DFT results

Within DFT (PBE), a (001) thin film of MoNi (approximately 11 Å in thickness, {001}-oriented in the parent tetragonal frame, tungsten in place of the outermost molybdenum) is found to have a density of states within about 0.2 eV of the Fermi energy of 1.417 states/eV per atom, a spin polarization near the Fermi level of 3.73 % and a max. atomic spin moment m<sub>s</sub> of 0.307 μB.
NbMo [Pm-3m] was studied in RPBE, where its density of states within about 0.2 eV of the Fermi energy equals 0.583 states/eV per atom and its average band velocity magnitude at E<sub>F</sub> equals 8.420 10⁵ m/s.
Within DFT-LDA, ZnSb<sub>2</sub>(001) surface [Pa-3] (16.4 Å thick layer) is found to have a density of states within about 0.2 eV of the Fermi energy of 0.417 states/eV per atom.
Within DFT (PBEsol), a (100) thin film of ZrTiSi<sub>2</sub> (film thickness ~7 Å, plane indexed on the ordered lattice, Ta replacing the outermost Ti atoms) (remark: doubtful: the average over energy may be far from the value at the Fermi level itself, and can even change the other way) is found to have a density of states within about 0.2 eV of the Fermi energy of 0.628 states/eV per atom.
The (10-10) surface of NbRu3Al2 [P-3m1] (11.3 Å film) was studied in DFT (PBE), where its density of states within about 0.2 eV of the Fermi energy equals 0.601 states/eV per atom.
Ni<sub>2</sub>SSe(11-20) surface [P-6m2] (7.1 Å thick layer) was studied in DFT (PBE), where its density of states within about 0.2 eV of the Fermi energy equals 1.094 states/eV per atom.
Within DFT (PBE), the (111) face of Pd (palladium) [Fm-3m] (13.7 Å thick layer) is found to have a density of states within about 0.2 eV of the Fermi energy of 2.330 states/eV per atom.
rock-salt zirconium(IV) carbide(001) surface (14.1 Å thick layer) was studied in DFT (PBEsol), where its density of states within about 0.2 eV of the Fermi energy equals 0.135 states/eV per atom.